| crystal | case | functional | remark | result |
|---|---|---|---|---|
| amorphous indium gallium zinc oxide with an atomic ratio of In:Ga:Zn = 1:3:6 | O atom (bonded to 1 In and 3 Zn; 3.73 Å from the defect) at an O vacancy holding one H (charge +1; as H on metal; the missing O was bonded to 1 In, 1 Ga and 2 Zn; nearest metals Ga at 1.9 Å, Zn at 2.0 Å, Zn at 2.4 Å, In at 2.8 Å and Zn at 3.6 Å) | HSE06 on r2SCAN geometries | such values missed their lab check; a learned potential made the glass | ¹⁷O NMR quadrupolar coupling parameter C_Q -2.65 MHz |
| non-crystalline In-Ga oxide of metal composition In:Ga = 3:1 | O atom (bonded to 4 In; 3.29 Å from the defect) at interstitial H (charge +1; as a hydroxyl; nearest metals In at 2.5 Å, In at 2.6 Å, In at 2.8 Å, In at 2.9 Å and In at 2.9 Å) | r2SCAN | such values missed their lab check; a learned potential made the glass | ¹⁷O NMR quadrupolar coupling parameter C_Q 3.28 MHz; asymmetry parameter of the nuclear quadrupole interaction 0.31 |
| amorphous Ga2O3 | O atom (bonded to 3 Ga; 3.95 Å from the defect) at interstitial H (charge -1; as H on metal; nearest metals Ga at 1.6 Å, Ga at 2.5 Å, Ga at 2.6 Å, Ga at 2.8 Å and Ga at 3.7 Å) | r2SCAN | such values missed their lab check; a learned potential made the glass; usually not the lowest form at this charge; includes a lasting rearrangement of the glass | ¹⁷O NMR quadrupolar coupling parameter C_Q 6.37 MHz; asymmetry parameter of the nuclear quadrupole interaction 0.14 |
| non-crystalline Ga-Zn oxide of metal composition Ga:Zn = 1:5 | O atom (bonded to 4 Zn; 2.69 Å from the defect) at an O vacancy (charge +2; the missing O was bonded to 1 Ga and 3 Zn; nearest metals Zn at 2.3 Å, Zn at 2.4 Å, Ga at 2.7 Å, Zn at 2.7 Å and Zn at 3.2 Å) | LAK on r2SCAN geometries | such values missed their lab check; a learned potential made the glass | ¹⁷O NMR quadrupolar coupling parameter C_Q -1.88 MHz |
| amorphous indium gallium zinc oxide with an atomic ratio of In:Ga:Zn = 1:2:1 | O atom (bonded to 2 In, 1 Ga and 1 Zn; 2.93 Å from the defect) at an O vacancy (charge 0; the missing O was bonded to 1 In, 1 Ga and 1 Zn; nearest metals Ga at 1.6 Å, Zn at 1.8 Å, In at 2.0 Å, Zn at 3.4 Å and Ga at 3.5 Å) | LAK on r2SCAN geometries | such values missed their lab check; a learned potential made the glass | ¹⁷O NMR quadrupolar coupling parameter C_Q -2.50 MHz |
| non-crystalline Ga-Zn oxide of metal composition Ga:Zn = 1:1 | O atom (bonded to 1 Ga and 3 Zn; 3.11 Å from the defect) at an O vacancy (charge 0; the missing O was bonded to 2 Ga and 1 Zn; nearest metals Ga at 1.4 Å, Zn at 1.8 Å, Ga at 2.1 Å, Ga at 3.3 Å and Zn at 3.3 Å) | LAK on r2SCAN geometries | such values missed their lab check; a learned potential made the glass | ¹⁷O NMR quadrupolar coupling parameter C_Q -3.38 MHz |
| a-InGaZnO₄ obtained at a quenching rate of 270 K ps⁻¹ | O atom (bonded to 2 Ga and 1 Zn; 2.79 Å from the defect) at interstitial H (charge -1; as H on metal; nearest metals Ga at 1.6 Å, Ga at 2.3 Å, In at 2.5 Å, Ga at 3.0 Å and Ga at 3.2 Å) | r2SCAN | such values missed their lab check; a learned potential made the glass; usually not the lowest form at this charge | ¹⁷O NMR quadrupolar coupling parameter C_Q 5.52 MHz; asymmetry parameter of the nuclear quadrupole interaction 0.55 |
| amorphous In-Ga-Zn oxide (In:Ga:Zn = 4:1:1) | O atom (bonded to 4 In; 2.94 Å from the defect) (the higher in coupling of 2 such) at interstitial H (charge +1; as a hydroxyl; nearest metals In at 2.5 Å, In at 2.6 Å, In at 2.8 Å, Ga at 3.1 Å and In at 3.1 Å) | HSE06 on r2SCAN geometries | such values missed their lab check; a learned potential made the glass; the sign means little, as η is near 1 | ¹⁷O NMR quadrupolar coupling parameter C_Q 2.83 MHz |
| amorphous indium gallium zinc oxide with an atomic ratio of In:Ga:Zn = 1:1:2 | O atom (bonded to 1 Ga and 2 Zn; 2.78 Å from the defect) at an O vacancy holding two H (charge +2; as one H on metal and a hydroxyl; the missing O was bonded to 2 In and 2 Zn; nearest metals Zn at 1.8 Å, In at 2.1 Å, In at 2.4 Å, Zn at 3.0 Å and Ga at 3.4 Å) | LAK on r2SCAN geometries | such values missed their lab check; a learned potential made the glass | ¹⁷O NMR quadrupolar coupling parameter C_Q 4.61 MHz |
| amorphous indium gallium zinc oxide with an atomic ratio of In:Ga:Zn = 3:1:2 | O atom (bonded to 1 In, 1 Ga and 1 Zn at 1.86 to 2.13 Å), quenched structure 1, no defects | r2SCAN with semicore states | such values missed their lab check; a learned potential made the glass | ¹⁷O NMR quadrupolar coupling parameter C_Q 3.85 MHz |
| amorphous In-Ga-Zn oxide (In:Ga:Zn = 3:1:1) | O atom (bonded to 2 In and 1 Ga; 3.92 Å from the defect) at interstitial H (charge +1; as a hydroxyl; nearest metals In at 2.6 Å, In at 2.6 Å, In at 3.0 Å, Ga at 3.2 Å and In at 3.8 Å) | LAK on r2SCAN geometries | such values missed their lab check; a learned potential made the glass | ¹⁷O NMR quadrupolar coupling parameter C_Q 3.88 MHz |
| non-crystalline In-Ga oxide of metal composition In:Ga = 1:1 | O atom (bonded to 2 In and 1 Ga; to 2 In and 2 Ga without the defect; 2.52 Å from the defect) at an O vacancy holding one H (charge -1; as H on metal; the missing O was bonded to 2 In and 1 Ga; nearest metals Ga at 1.7 Å, In at 2.3 Å, In at 2.4 Å, Ga at 3.1 Å and In at 3.2 Å) | HSE06 on r2SCAN geometries | such values missed their lab check; a learned potential made the glass; metals trap two of the electrons, and in HSE06 such forms are almost never as stable as charge +1 | ¹⁷O NMR quadrupolar coupling parameter C_Q 5.00 MHz |